First-principles data

crystal	symmetry	theory	atomic volume [A^3/atom]
HfZrTi2O8	C222	PBEsol	12.7